Calculated properties

Calculations on orthorhombic Pd$_{5}$CuIn$_{2}$ (space group Pbam) with HSE06 hybrid DFT yield a density of states within about 0.4 eV of the Fermi level of 0.235 states/eV per atom.
With r2SCAN+D3(BJ)-ATM, we obtain for a neutral Ti vacancy (VTi) in orthorhombic CaTiO$_{3}$ (space group Imma) (supercell of 40 atoms) (remark: doubtful: the moment doesn't fit the electron count, so bands are partly filled on this k-mesh) a net spin moment of the cell of 3.828 μB and a largest spin moment on one atom of 0.708 μB.
With r2SCAN+SOC, we obtain for an Ag atom occupying a Pt lattice site (AgPt) in tetragonal Ti$_{2}$RhPtCu$_{2}$Al$_{2}$ (space group P$\bar{4}$m2) (substituted fraction x = 1/4) a density of states within about 0.4 eV of the Fermi level of 0.498 states/eV per atom.
With DFT-LDA, we obtain for a (001)-oriented surface of orthorhombic K$_{2}$Ag$_{2}$GeS$_{4}$ (space group Fddd) (film thickness 10.4 Å) an ionization potential of 5.17 eV.